First-principles data

Compound	Symmetry	System	Theory	Calculated energy band gap [eV]
C2LaW	Pnma	-	DFT-r2SCAN	0.00
Cs2S10SbSc5	Pm	-	DFT-HSE06	1.70
MgIn2Te4	I-4	-	DFT-PBE	1.17
BaFe2O4	P6322	-	DFT-HSE06	4.60
SrLuAlO4	C2/m	-	DFT-HSE06	5.02
CdMg3Te5Zn	R3m	-	DFT-HSE06	2.14
quadruple perovskite CaCu3Fe4O12	Im-3	-	r2SCANh	0.00
Rb2HgO2	I4/mmm	start: r²SCAN	GW (G0W0@r2SCAN)	4.39
Cs3F3S10W5	C2	-	r2SCAN+rVV10	1.33
HInTe	P213	-	DFT-HSE06	2.97
Cs3LaSb2	Ibam	-	r2SCAN+rVV10	1.27
nowackiite (As4Cu6S12Zn3)	-	-	DFT-HSE06	1.79
Ba8Co8O23	Cm	-	r2SCAN+U	0.72
Cu6TaNbSe8	F-43m	-	DFT-HSE06	2.30
CrO4Sb	P21/c	-	r2SCAN+U	2.41
F4Li2Ni	Imma	-	DFT-r2SCAN	3.35
Sr3RuMoO7	I4mm	-	DFT-r2SCAN	0.00
F6ScY	Fm-3m	-	DFT-HSE06	9.37
Cs2F6Pb	Fm-3m	-	HSEsol	6.08
F6HfMg	Fm-3m	-	DFT-r2SCAN	8.36
Cs3Ba2Pa3O11	P4/mmm	-	DFT-r2SCAN	2.30
Br2MoO2	Fmm2	-	r2SCAN+rVV10	1.71
Be3N5ReZn	Cc	-	GW (G0W0@r2SCAN)	2.79
Ba2P4Si	I-42d	-	DD-r2SCANH with spin-orbit coupling	1.67